First-principles data

When NH$_{3}$ loss from the weakly bound gas-phase complex AlH$_{2}$(NH$_{3}$)⁻ to give AlH$_{2}$⁻ is calculated with ωB97M-V//ωB97X-D3(BJ) (remark: not checked against measurements), the energy change on dissociation at 0 K is 0.24 eV.
When the fragmentation of gaseous CH$_{2}$Br⁺ to CHBr⁺ and a neutral H atom is calculated with ωB97M-V//ωB97X-D3(BJ) (remark: not checked against measurements), the energy change on dissociation at 0 K is 4.77 eV.
We ran ωB97M-V//ωB97X-D3(BJ) on the gas-phase dissociation RuCpH⁺ → RuH⁺ + Cp (remark: not checked against measurements; a ground state's spin is unsure) and found that its energy change on dissociation at 0 K is 4.87 eV.
When cleavage of free SbOF$_{2}$⁺ into SbF$_{2}$ and O with the charge retained on the O fragment is calculated with ωB97M-V//ωB97X-D3(BJ) (remark: not checked against measurements; a ground state's spin is unsure), the energy change on dissociation at 0 K is 5.82 eV.